## amorphous HfO2 layer between (001)-oriented Ti3AlC electrodes, C vacancy (2.0 Å into the electrode from the electrode's outer plane; nearest its centre are Ti at 2.0 Å, Ti at 2.0 Å and Ti at 2.0 Å) in a stack
PBEsol on r2SCAN geometries results
remark: atoms' shifts narrowly missed their lab check; one small model of the interface; the stack's own moments are left out
defect-induced initial-state Ti 2p binding-energy shift averaged over 4 atoms 2.0 Å from the defect center: 0.00 eV
defect-induced initial-state Ti 2p CLS of a single atom at 2.1 Å from the centre of the defect: -0.10 eV
defect-induced initial-state Ti 2p CLS of a single atom at 2.2 Å from the centre of the defect: 0.00 eV
defect-induced initial-state Al 2p CLS of a single atom at 3.4 Å from the centre of the defect: -0.09 eV
defect-induced initial-state Al 2p binding-energy shift averaged over 2 atoms 3.5 Å from the defect center: -0.08 eV
defect-induced initial-state Al 2p binding-energy shift averaged over 5 atoms 3.6 Å from the defect center: -0.04 eV